Computed values

1. amorphous In-Zn oxide (In:Zn = 2:1), 10 non-hydroxyl O atoms (those within 4 Å of the defect) at interstitial H (charge +1; as a hydroxyl; nearest metals In at 2.6 Å, In at 2.6 Å, Zn at 2.7 Å, Zn at 2.8 Å and Zn at 3.0 Å): r2SCAN meta-GGA (remark: not checked against measurements; a learned potential made the glass; includes a lasting rearrangement of the glass; without the cell's charged background, about 0.2 eV higher per unit of positive charge) site-averaged initial-state O 1s CLBE shift relative to the same sites without the defect -0.05 eV
2. amorphous mixed oxide of indium, gallium and zinc in the atomic proportions 2:1:1, 13 non-hydroxyl O atoms (those within 4 Å of the defect) at interstitial H (charge +1; as a hydroxyl; nearest metals Ga at 2.3 Å, In at 2.4 Å, Ga at 2.5 Å, Ga at 2.8 Å and In at 3.0 Å): r2SCAN meta-GGA (remark: not checked against measurements; a learned potential made the glass; without the cell's charged background, about 0.2 eV higher per unit of positive charge) site-averaged initial-state O 1s CLBE shift relative to the same sites without the defect 0.08 eV
3. amorphous Ga-Zn oxide (Ga:Zn = 1:5), 17 O atoms (those within 4 Å of the defect) at an O vacancy holding two H (charge 0; as two H on metals; the missing O was bonded to 2 Ga and 1 Zn; nearest metals Ga at 1.7 Å, Zn at 1.9 Å, Ga at 2.9 Å, Zn at 3.4 Å and Zn at 3.6 Å): r2SCAN meta-GGA (remark: not checked against measurements; a learned potential made the glass; includes a lasting rearrangement of the glass) site-averaged initial-state O 1s CLBE shift relative to the same sites without the defect -0.29 eV
4. amorphous mixed oxide of indium, gallium and zinc in the atomic proportions 3:1:2, 10 non-hydroxyl O atoms (those within 4 Å of the defect) at interstitial H (charge +1; as a hydroxyl; nearest metals In at 2.6 Å, In at 2.7 Å, In at 2.7 Å, Zn at 2.9 Å and Ga at 3.0 Å): r2SCAN meta-GGA (remark: not checked against measurements; a learned potential made the glass; the structure isn't a minimum in HSE06; without the cell's charged background, about 0.2 eV higher per unit of positive charge) site-averaged initial-state O 1s CLBE shift relative to the same sites without the defect -0.08 eV
5. amorphous mixed oxide of indium, gallium and zinc in the atomic proportions 1:1:2, 20 non-hydroxyl O atoms (those within 4 Å of the defect) at an O vacancy holding two H (charge +2; as one H on metal and a hydroxyl; the missing O was bonded to 2 In and 2 Zn; nearest metals Zn at 1.8 Å, In at 2.1 Å, In at 2.4 Å, Zn at 3.0 Å and Ga at 3.4 Å): r2SCAN meta-GGA (remark: not checked against measurements; a learned potential made the glass; without the cell's charged background, about 0.2 eV higher per unit of positive charge) site-averaged initial-state O 1s CLBE shift relative to the same sites without the defect 0.17 eV
6. amorphous mixed oxide of indium, gallium and zinc in the atomic proportions 1:1:4, 12 O atoms (those within 4 Å of the defect) at interstitial H (charge -1; as H on metal; nearest metals Zn at 1.7 Å, In at 1.8 Å, Zn at 2.6 Å, Ga at 3.2 Å and Zn at 3.2 Å): r2SCAN meta-GGA (remark: not checked against measurements; a learned potential made the glass; usually not the lowest form at this charge; without the cell's charged background, about 0.2 eV higher per unit of positive charge) site-averaged initial-state O 1s CLBE shift relative to the same sites without the defect -0.10 eV
7. amorphous In-Ga-Zn oxide (In:Ga:Zn = 3:2:1), 13 O atoms (those within 4 Å of the defect) at an O vacancy holding one H (charge -1; as H on metal; the missing O was bonded to 2 In and 1 Zn; nearest metals In at 2.0 Å, Zn at 2.3 Å, In at 2.5 Å, Ga at 2.8 Å and Ga at 3.4 Å): r2SCAN meta-GGA (remark: not checked against measurements; a learned potential made the glass; it may ionize in a larger cell; metals trap two of the electrons, and in HSE06 such forms are almost never as stable as charge +1; without the cell's charged background, about 0.2 eV higher per unit of positive charge) site-averaged initial-state O 1s CLBE shift relative to the same sites without the defect 0.09 eV
8. SiO2 on Ge(001), model's 4 O atoms bonded to two Ge in the amorphous SiO2 in a stack: PBEsol on HSE06 geometries (remark: atoms' shifts narrowly missed their lab check; one small model of the interface) mean initial-state ΔBE(O 1s) relative to the a-SiO2 interior average 0.06 eV, minimum O 1s binding energy shift without final-state screening, measured from the average line inside the amorphous SiO2 -0.04 eV, highest initial-state O 1s binding energy shift with respect to the average inside the a-SiO2 0.12 eV